At the PBEsol0 level, Ge3HfO8 (Cc) (remark: doubtful: it includes the strain energy of another functional's geometry) shows an energy relative to the P2 order of 7.594 meV/atom.